DFT results

Within DFT (r2SCAN), a Sb_Cu center (site 1 of 2) in kesterite Cu2ZnSnSe4 (1 in 8) is found to have a lattice parameter a of 5.795 Å, a unit-cell parameter c of 11.59 Å, an average of the 4 shortest interatomic distances from the doping site of 2.782 Å and a relative variation of the volume per atom of 5.272 %.
Within DFT (r2SCAN), a Ga_B center in Hf2Ru6B [Fm-3m] (1 in 4) is found to have a lattice parameter a of 8.082 Å, an average of the 6 shortest interatomic distances from the doping site of 2.342 Å and a relative variation of the volume per atom of 3.114 %.
Within DFT (r2SCAN), a Cd_Al center (site 1 of 3) in Ru7CuAl6 [P4/mmm] (8.33% Cd) is found to have a lattice parameter a of 2.986 Å, a unit-cell parameter c of 21.05 Å, an average of the 8 shortest interatomic distances from the doping site of 2.685 Å and a relative variation of the volume per atom of 1.678 %.
Within DFT (r2SCAN), CuSbSe [Pnma] is found to have a lattice parameter a of 12.35 Å, a lattice parameter b of 4.122 Å, a unit-cell parameter c of 5.850 Å, a crystal density of 5.897 g/cc, a mean nearest-neighbor separation of 2.462 Å and a shortest nearest-neighbor distance of 2.407 Å.
Within DFT (r2SCAN), an Al_Rh center in CuRhF6 [R-3] (1 in 4) is found to have a lattice parameter a of 4.833 Å, a unit-cell parameter c of 13.34 Å, an average of the 6 shortest interatomic distances from the doping site of 1.827 Å and a relative variation of the volume per atom of -1.706 %.
ordered SnS1.75Te0.25 [Pm] was studied in r2SCAN+D3(BJ), where its lattice parameter a equals 6.423 Å, its lattice parameter b equals 3.721 Å and its unit-cell parameter c equals 12.21 Å.
Ca2AgGa5 [Cmcm] was studied in DFT-PBEsol, where its lattice parameter a equals 4.234 Å, its lattice parameter b equals 16.66 Å, its unit-cell parameter c equals 9.121 Å, its crystal density equals 5.540 g/cc, its mean nearest-neighbor separation equals 2.697 Å and its shortest nearest-neighbor distance equals 2.524 Å.
Within DFT (r2SCAN), Ac2CoSnO6 [C2/m] (remark: not the ground state) is found to have a lattice parameter a of 9.989 Å, a lattice parameter b of 5.726 Å and a unit-cell parameter c of 5.816 Å.